Task: estimate the r²SCAN+D3(BJ) result for S1 Se1 W1 (space group Pnnm).
Answer: median energy of the optical transitions 4.520 eV

Task: estimate the r²SCAN result for Al1 Ga6 In5 O18 (space group P1).
Answer: median energy of the optical transitions 9.431 eV and energy of mixing from InGaO3 and AlGaO3 in the P61 structure 10.04 meV/atom

Task: estimate the rev-vdW-DF2 result for In2AlGaO6 (space group Cm).
Answer: median energy of the optical transitions 8.304 eV and energy of mixing from InGaO3 and InAlO3 in the Cmc21 structure 2.052 meV/atom

Task: estimate the LAK result for O2 Se1 Yb2 (space group P-3m1).
Answer: median energy of the optical transitions 7.771 eV